WC gives ordered YGa₀.₅Al₀.₅N₂ in C2/m (at the lattice parameters of Y₂ScAlN₄) a computed band gap of 1.1 eV.

HSE06@PBE gives zinc metasilicate in R32 a computed band gap of 5.3 eV.

r2SCAN meta-GGA predicts that ordered CdS₀.₄Se₀.₆ in I4/mmm (-1.2% uniaxial strain parallel to [001]) has a volume of 22 Å³/atom.

DFT (PBEsol) predicts that W3Ti2Si2C7 in R3m (-2% uniaxial strain along [0001]) has a density of states within about 0.4 eV of the Fermi level of 0.389 states/eV per atom, an energy relative to the unstrained cell of 3.663 meV/atom and a uniaxial stress, positive in tension of -5.020 GPa.